First-principles data

tantalum-doped GeO₂ in the rutile (P42/mnm) structure (Ta on 2.08% of Ge sites, 7.5×10²⁰ Ta atoms per cm³), periodic array of neutral dopants, at the undoped r2SCAN lattice, no spin-orbit coupling
functional: TASK on r²SCAN geometries
remark: not checked against measurements
calculated mean energy of the majority-spin Ta d level in the gap (above the valence band edge): 3.39 eV
calculated bottom of the majority-spin Ta d level in the gap (above the valence band edge): 3.38 eV
calculated top of the majority-spin Ta d level in the gap (above the valence band edge): 3.39 eV
filling of the majority-spin Ta d level in the gap: 96 %
share on Ta of the majority-spin Ta d level in the gap: 77 %